DFT (r2SCAN) gives Ba₇B₁₆O₃₁ [C2] a wavenumber of the lowest optical phonon at the Γ point of 14 cm-1 and a highest Γ-point phonon frequency including LO–TO splitting of 1554 cm-1.

DFT (r2SCAN) predicts that BaCo2Ge2O7 [Pnma] has a D_calc of 4.99 g/cm³, a ΔE vs. competing phases of 76 meV atom⁻¹ and a cohesion energy of 5.09 eV atom⁻¹.

DFT (r2SCAN) gives BaSr₂ [Cmcm] a volume per atom of 60.0 Å³/atom.

DFT (PBEsol) predicts that TaNb [Pm-3m] has an electrical resistivity of a square nanowire 8 nm wide at 300 K of 19.1 μΩ cm.

r2SCAN+rVV10 gives SrCa₂Sb₂ [P3̄m1] a volume per atom of 35.9 Å³/atom.

PET-MAD, Reuss's bound at 300 K (on a structure that the potential relaxed and DFT didn't) gives LaB₆ [Pm3̄m] a K_R (300 K, MLIP) of 131 GPa. In experiments on LaB6 (Pm-3m), the bulk modulus is 173 GPa (CaB6 type).

DFT (r2SCAN) predicts that Hf3RhN [Cmcm] has a net spin moment of 0.00 μB/atom.

r2SCAN+rVV10 predicts that SnAs [I4mm] has a volume per atom of 24.6 Å³/atom.

DFT (r2SCAN) predicts that SrPdSi [P213] has a volume per atom of 23.2 Å³/atom.

r2SCAN+rVV10 predicts that PbLaAgCl₆ [P3] has a formation energy from the elements of -1.91 eV atom⁻¹.

r2SCAN, of the electrons alone, at long wavelengths predicts that Ca₇Mg₅Te₄O₂₄ [P2] has an index of refraction (n) of 1.852 and a birefringence δ of 0.002.

r2SCAN, for the best-conducting or the mean polarisation gives TaSeS [P6₃/mmc] (remark: above a zero of ε1 at 1.91 eV that is too damped to count) an energy of the lowest-lying plasmon mode for the most conducting or the mean polarization of 21.72 eV.

r2SCAN+rVV10 gives Na₂Ba₂UO₂S₄ [P1̄] a net spin moment of 0.00 μB/atom.

Boltzmann equation in r2SCAN predicts that Sr₂Zn₂As₃ [C2/m] has a wave-like tunneling fraction of the lattice thermal conductivity at 300 K from the Boltzmann transport equation with r2SCAN of 10 %, a mean κ_lat at T = 300 K obtained by solving the phonon Boltzmann equation with r2SCAN force constants of 2.18 W m-1 K-1, a max/min LTC anisotropy at 300 K (DFT-r2SCAN + BTE) of 1.65, a r2SCAN BTE phonon thermal conductivity κ_ph in the direction of poorest heat conduction at 300 K of 1.73 W m-1 K-1, a mean relative phonon linewidth at 300 K (BTE, r2SCAN) of 2.2 % and a lattice contribution to the thermal conductivity κ_lat (300 K, 50 nm grains, r2SCAN) of 1.4 W m-1 K-1.

r2SCAN+rVV10, from the Fermi surface predicts that Y₈C₃I₁₀ [C2/m] has a directionally averaged Drude plasma energy of 1.52 eV.

DFT (r2SCAN) gives a (210)-oriented surface of Nb₆GeSb [Pm3̄] an E_surf of 2.09 J/m2.

DFT (r2SCAN) gives YIr₃B₂ [P6/mmm] a calculated band gap E_g of 0.00 eV.

DFT (r2SCAN) predicts that Ba₃Ga₃NbSi₂O₁₄ [P321] has a formation energy from the elements of -2.88 eV atom⁻¹.

DFT (r2SCAN) predicts that YNbCo₂Ge₂Si₂ [Immm] has a D_calc of 6.75 g/cm³, a ΔE vs. competing phases of 132 meV atom⁻¹, a cohesion energy of 5.14 eV atom⁻¹ and a density of states at the Fermi level of 0.41 per eV per atom.

optB86b-vdW predicts that BiSbCl₂ [C2/m] has a formation energy from the elements of -0.74 eV atom⁻¹.

DFT (PBE) gives Ta₂W₅Ru [P4/mmm] (wavelength: 633, thickness: 10) a smallest principal value of ħω_p of 3.95 eV, a reflectivity R(λ = 633 nm) of 56 %, a negative of the ratio of the real to the imaginary part of the permittivity at 633 nm of 0.00, a lightness L* of 80, a red–green coordinate a* of 0.00 and a color coordinate b* of 1.

DFT (r2SCAN) predicts that Cs₂TlI₃ [P3̄m1] has a mean refractive index change per unit pressure of 56.42 10⁻³ per GPa, a max. stress optical coefficient (SOC) of 97.39 per TPa and a maximum acousto-optic figure of merit M_2 for longitudinal waves of 125 10⁻¹⁵ s³/kg.

DFT (r2SCAN) predicts that CsHf(OH)₅ [P1̄] has a volume per atom of 12.3 Å³/atom.

r2SCAN+rVV10 predicts that YAgSe2 [R-3m] has a formation energy from the elements of -1.39 eV atom⁻¹.